First-principles data

Formula; Space group; Case; Theory; Remark; Result; experiment
KCrS2; No. 166; Na incorporated on the K sublattice, 1 out of 7; r2SCAN; -; "lattice constant a 3.640 Å; lattice constant c 21.02 Å; mean distance from the doped site to its 6 nearest neighbours 3.030 Å; change in volume per atom -1.504 %"; -
RuB2; Pmmn; (100) surface, 5.7 Å film; PBEsol; -; "mean distance to the nearest neighbour 1.850 Å; distance between the film's outermost nuclei 4.114 Å; shortest distance between two atoms 1.697 Å"; -
Ba4Zn3CdO4Se4; No. 6; -; MACE-MPA-0 (machine-learned potential); -; highest zone-centre vibration of the computed cell 524.2 cm⁻¹; -
WAl12; Im-3; (001) surface, 11.3 Å film; PBEsol; -; "mean distance to the nearest neighbour 2.692 Å; distance between the film's outermost nuclei 10.04 Å; shortest distance between two atoms 2.624 Å"; -
PdPt5GeSi5; No. 99; -; r2SCAN+D3(BJ)-ATM; -; density of states within about 0.4 eV of the Fermi level 0.165 states/eV per atom; -
ZrGa3; No. 139; -; PBEsol; doubtful: it includes the strain energy of another functional's geometry; energy of formation -0.53 eV per atom; -
(010)-oriented NbW2MoSi8 surface; No. 65; t_film = 7.9 Å; PBEsol; -; work function 4.44 eV; -
β-tin Si; -; neutral Si interstitial, 32-atom host supercell, chemical potentials taken from the elemental phases; SCC-DFTB (tight binding); -; defect formation energy 2.72 eV; -
anti-NiAs-type NbN; -; neutral vacancy on the Nb sublattice, Nb-rich environment, 36 atoms per supercell; PET-MAD-S 1.6 (machine-learned potential); -; defect formation energy 1.81 eV; -
Zn2Cd2TeSe2S; P2; -; PBEsol; -; volume 25.7 Å³ per atom; -
CuGaSSe; P3m1; (11-20) surface, 3.9 Å film; PBE; -; surface energy 0.13 J/m²; -
LaAg2; Fd-3m; neutral Ag-on-La antisite, 24-atom cell; PBEsol; -; "mean outward shift of the defect site's first shell of neighbours -0.044 Å; largest shift of a host atom 0.270 Å"; -
VSSe; P3m1; sheet, 1 layer; RPBE; doubtful; work function 5.32 eV; -
Co; -; (0001)-oriented film, t ≈ 10 Å, outermost Co atoms replaced with Ir; PBE; -; net moment 1.14 μB per atom; -
ThCo2As2; -; (100)-oriented film, thickness t ≈ 8 Å (ordered-cell indices), Ru substitution at the outermost Co sites; LDA; -; calculated band gap 0.00 eV; -
rutile-type MgH2; -; -; HSE06@PBE; -; calculated smallest direct gap 5.742 eV; -
Al2CoRu; No. 123; -; PET-MAD-S 1.6 (machine-learned potential); -; elastic Debye temperature 614.2 K; -
WNbS2Se2; No. 187; neutral vacancy on the Se sublattice, 24-atom host supercell; GFN1-xTB (tight binding); -; density of states within about 0.4 eV of the Fermi level 0.475 states/eV per atom; -
PtNiSi; No. 216; -; PBEsol; -; volume 13.7 Å³ per atom; -
(110)-oriented CsRbFCl surface; No. 99; t_film = 12.6 Å; HSE03; -; calculated band gap 5.64 eV; -
cuprite (Cu2O); -; -; r2SCAN; -; calculated smallest direct gap 0.832 eV; band gap = 2.2 eV (0 K)
AlIn3Sb4; P-43m; -; MACE-MPA-0 (machine-learned potential); -; volume 34.4 Å³ per atom; -
(10-10)-oriented NiAs-type MgTe surface; No. 194; t_film = 7.3 Å; AM05; -; electron affinity 4.03 eV; -
(11-20)-oriented ScZnAlO4 surface; No. 160; t_film = 4.8 Å; SevenNet-l3i5 (machine-learned potential); -; surface energy 1.26 J/m²; -
Ge4H; -; two-dimensional (2D) nanosheet, F substitution at the outermost H sites; optB88-vdW; -; calculated band gap 0.00 eV; -
Na2Al2SiGe; No. 99; neutral vacancy on the Na sublattice (next to 4 Al, 1 Ge, 4 Na and 4 Si), 24-atom host supercell, chemical potentials taken from the elemental phases; BLYP; doubtful: it includes the strain energy of another functional's geometry; defect formation energy 0.62 eV; -
Al3PAsSb; P3m1; neutral Al vacancy (next to 3 As and 1 Sb), 24-atom cell, from the pure elements; MACE-MPA-0 (machine-learned potential); -; defect formation energy 2.44 eV; -
W2S3Te; No. 156; P incorporated on the S sublattice (site 3 of 3), 1 out of 12; PBE+D3(BJ); -; "lattice constant a 3.244 Å; lattice constant c 12.36 Å; mean distance from the doped site to its 3 nearest neighbours 2.438 Å; change in volume per atom -0.676 %"; -
Zn4PbGe3O8; -; two-dimensional (2D) nanosheet; AM05; doubtful; electron affinity 2.36 eV; -
Ca2ZrHfO6; No. 225; -; PBEsol; -; volume 13.6 Å³ per atom; -
(10-10)-oriented NiAl surface; No. 166; t_film = 4.7 Å; PET-OMat-S (machine-learned potential); -; surface energy 1.42 J/m²; -
(010)-oriented HfSnO4 surface; No. 65; t_film = 10.2 Å; PBEsol; -; ionization potential 7.00 eV; -